First-principles data

Q: What does DFT (PBEsol) give for a (11-20)-oriented Mg1 S1 Se1 Zn1 surface in No. 160 (film 8.0 angstroms in thickness)?
A: The surface energy is 0.5 J/m².